Simulation summary

At the r2SCAN+rVV10 level, Ba5Sb2O2 in P4/mmm shows a modulus of elasticity in shear of 17 GPa and a Young's modulus of elasticity of 46 GPa.

According to r2SCAN, tetragonal Cu$_2$Au$_2$O$_3$ in I4$_1$/amd has a maximum local magnetic moment of 0.59 Bohr magnetons, a saturation magnetic polarisation J$_s$ of 0.00 T and an energetic preference for ferromagnetism over the lowest-lying alternative ordering of -36 meV per magnetic atom.

According to HSE06, monoclinic magnesium metavanadate in C2/m has a calculated smallest direct gap of 4.46 eV, a mass per unit volume of 3.10 g cm⁻³ and an E$_{hull}$ (compound itself excluded from the hull) of 22 meV/atom.

According to an optimally tuned hybrid (PBE-based), triclinic Li$_3$BaCaPN$_4$ in P-1 has a tuned amount of Fock exchange in the short range of 20.9 % and a Wannier spread Ω of the orbital used for tuning of 3.12 Å².

According to r2SCAN, the monoclinic PbZrO$_4$(11-1) surface in P2/c has a surface energy γ of 1.06 J m-2.

According to r2SCANh, rhombohedral RbScTe$_2$ in R-3m has a calculated smallest direct gap of 2.09 eV, a bandgap calculated with spin–orbit coupling (SOC) of 1.33 eV, a mass per unit volume of 4.66 g cm⁻³ and an E$_{hull}$ (compound itself excluded from the hull) of 8 meV/atom.

At the r2SCAN level, orthorhombic ScPd$_7$ in Cmmm shows a net magnetization of 0.00 μ_B/atom.

According to LDA, hexagonal LaRu$_3$Rh$_3$As$_4$ in P-6m2 has a formation energy of -0.58 eV atom⁻¹.

According to r2SCAN+rVV10, PtRhSbTe3 in P21 has a mass per unit volume of 9.63 g cm⁻³, an E$_{hull}$ (compound itself excluded from the hull) of 83 meV/atom, an atomisation energy per atom of 4.13 eV atom⁻¹ and a DOS(E$_F$) of 0.56 per eV per atom.

At the derived from HSE06, and from the study of self-trapping (r2SCAN, with the carrier's self-interaction removed), with any spin-orbit correction level, monoclinic CaSn$_3$F$_{12}$ in P2$_1$ shows a calculated separation of the self-trapped hole level from the CBM (any SOC correction included in the gap) of 1.79 eV.

According to r2SCAN, hexagonal HfCoGa in P-62m has a bulk elastic modulus of 156 GPa.

At the r2SCAN level, a H$_{\mathrm{i}}$ center in cubic ScTiAl$_4$ in F-43m shows a H binding energy (one added atom) of -0.15 eV, a lattice volume expansion due to a single hydrogen interstitial of 1.7 Å^3 and a change in total cell magnetisation on addition of one hydrogen atom of -0.97 Bohr magnetons.

At the r2SCAN level, Cu4S3 in P63/m shows a net magnetization of 0.00 μ_B/atom.

At the r2SCAN level, tetragonal CuAl$_2$Se$_4$ in I-42m shows a modulus of elasticity in shear of 20 GPa and a Young's modulus of elasticity of 52 GPa.

At the optB86b-vdW level, trigonal BSF in P3c1 shows an interlayer sliding barrier of 0.17 meV Å⁻² and an energy barrier for interlayer sliding at the more resistant gap if two exist of 0.17 meV Å⁻².

According to HSE06, CaYPS in Pmmn has a calculated smallest direct gap of 1.07 eV and a bandgap calculated with spin–orbit coupling (SOC) of 1.01 eV.